Computed values

When N-doped Σ5 (310)[001] symmetric tilt grain boundary of bcc Mo (one segregated atom for every 0.78 nm² of boundary) is calculated with DFT-PBEsol (remark: only its sign in r2SCAN was checked against measurements), the Rice-Wang ΔW_sep per solute, no solute migration to a better surface site after cleavage (< 0 embrittling) is -0.84 eV.
When Ag at the Σ13 (510)[001] symmetric tilt grain boundary in fcc Cu (one solute atom per 0.98 nm²) is calculated with DFT-PBEsol (remark: only its sign in r2SCAN was checked against measurements), the Rice-Wang change in work of separation per solute atom, solute at its most stable site on either fracture surface (negative if embrittling) is 0.08 eV.